First-principles data

gaseous SnBrI⁺ (doublet, cation of: bromoiodotin) was studied in ωB97X-D3(BJ), where its charge on the Sn atom from Hirshfeld population analysis (HPA) equals 0.70 e, its charge on the Br atom from Hirshfeld population analysis (HPA) equals 0.04 e, its charge on the I atom from Hirshfeld population analysis (HPA) equals 0.25 e, its Hirshfeld spin population on the Sn atom equals 0.00, its Hirshfeld spin population on the Br atom equals 0.35 and its Hirshfeld spin population on the I atom equals 0.65.